Calculated properties

formula; symmetry; functional; density of states within about 0.2 eV of the Fermi energy [states/eV per atom]; spin polarization near the Fermi level [%]; largest atomic spin magnetic moment [Bohr magnetons]
Co6PdFe; Pmm2, orthorhombic; DFT (LDA); 0.951; -62.08; 2.625